First-principles data

CaGeSi$_4$ (space group P$\bar{3}$m1, no. 164) by DFT (r2SCAN) => visible light transmittance of a film 10 nm thick 29 %, localized surface plasmon resonance quality factor −ε$_1$/ε$_2$ at 250 nm 0.70, reflectance R at λ = 250 nm 63 %, reflectance contrast between polarisations at 250 nm 11 points
PbBi$_6$S$_4$ (space group R$\bar{3}$m, no. 166) by DFT (r2SCAN) => visible light transmittance of a film 10 nm thick 25 %, localized surface plasmon resonance quality factor −ε$_1$/ε$_2$ at 633 nm 0.00, reflectance R at λ = 633 nm 42 %, reflectance contrast between polarisations at 633 nm 6 points, mean imaginary relative permittivity ε″ due to interband transitions in the 800–2500 nm range 11.1, average C$_{abs}$/V of a small sphere in water (λ = 700–1350 nm) 3.3 μm² per μm³
infinite-layer LaNiO$_2$ by DFT (r2SCAN) => visible light transmittance of a film 10 nm thick 66 %, localized surface plasmon resonance quality factor −ε$_1$/ε$_2$ at 633 nm 0.00, reflectance R at λ = 633 nm 23 %, reflectance contrast between polarisations at 633 nm 2 points, mean imaginary relative permittivity ε″ due to interband transitions in the 800–2500 nm range 4.7, average C$_{abs}$/V of a small sphere in water (λ = 700–1350 nm) 5.7 μm² per μm³
Ti$_3$Se$_4$ (space group P6$_3$/m, no. 176) by r2SCAN+D4 => visible light transmittance of a film 10 nm thick 45 %, hyperbolic bandwidth 0.00 eV, chroma √(a*² + b*²) 16, L* value 67, color coordinate a* -4, CIELAB b* 15
TiTe$_5$ (space group Cmcm, no. 63) by r2SCAN+rVV10 => visible light transmittance of a film 10 nm thick 33 %, localized surface plasmon resonance quality factor −ε$_1$/ε$_2$ at 633 nm 0.00, reflectance R at λ = 633 nm 43 %, reflectance contrast between polarisations at 633 nm 18 points
SrGeSi4 (space group P-3m1, No. 164) by DFT (r2SCAN) => visible light transmittance of a film 10 nm thick 31 %, localized surface plasmon resonance quality factor −ε$_1$/ε$_2$ at 250 nm 0.67, reflectance R at λ = 250 nm 61 %, reflectance contrast between polarisations at 250 nm 12 points
spinel LiV$_2$O$_4$ by DFT (r2SCAN) => visible light transmittance of a film 10 nm thick 98 %, localized surface plasmon resonance quality factor −ε$_1$/ε$_2$ at 633 nm 0.00, reflectance R at λ = 633 nm 4 %, reflectance contrast between polarisations at 633 nm 0 points, mean imaginary relative permittivity ε″ due to interband transitions in the 800–2500 nm range 10.4, average C$_{abs}$/V of a small sphere in water (λ = 700–1350 nm) 19.6 μm² per μm³
K$_2$In$_2$BiSb (space group Cm, no. 8) by r2SCAN+rVV10 => visible light transmittance of a film 10 nm thick 30 %, localized surface plasmon resonance quality factor −ε$_1$/ε$_2$ at 1550 nm 0.00, reflectance R at λ = 1550 nm 36 %, reflectance contrast between polarisations at 1550 nm 6 points